Calculated properties

Crystal & Symmetry & System & Method & Remark & ΔE$_{f}$ [eV] \\
\hline
tetragonal AlMo$_{2}$Ti$_{3}$ & P4/mmm & neutral interstitial N, 24-atom cell, chemical potentials of the pure elements & r2SCAN+rVV10 & - & -2.25 \\
monoclinic Al$_{3}$CuNi$_{2}$ & P2$_{1}$/m & neutral Cu vacancy, 24-atom cell, chemical potentials of the pure elements & WC & doubtful: it includes the strain energy of another functional's geometry & 0.33 \\
trigonal Zn$_{2}$Cd$_{4}$Se$_{5}$Te & P3m1 & neutral antisite Zn on the Cd sublattice (site 3 of 4), 36-atom cell, chemical potentials of the pure elements & GGA-PBEsol & - & -0.27 \\
orthorhombic BiAuOS & Cmme & neutral antisite Bi on the S sublattice, 32-atom cell, chemical potentials of the pure elements & HSE & doubtful: it includes the strain energy of another functional's geometry & 2.69 \\
tetragonal Rh$_{14}$FeCr & P4/mmm & neutral Rh vacancy (site 5 of 5), 32-atom cell, chemical potentials of the pure elements & SevenNet-0 (machine-learned potential) & - & 1.38 \\
monoclinic InZnF$_{5}$ & C2/c & neutral antisite In on the Zn sublattice, 28-atom cell, chemical potentials of the pure elements & r2SCAN+D3(BJ)-ATM & doubtful: it includes the strain energy of another functional's geometry & 1.23 \\
monoclinic H$_{2}$Ti$_{6}$O$_{13}$ & C2/m & neutral O vacancy (site 6 of 7), 42-atom cell, chemical potentials of the pure elements & SevenNet-l3i5 (machine-learned potential) & - & 5.47 \\
triclinic ordered ZnS$_{0.5}$Se$_{0.5}$ & P1 & neutral S vacancy (site 3 of 3), 36-atom cell, chemical potentials of the pure elements & SG4 & doubtful: it includes the strain energy of another functional's geometry & 3.63 \\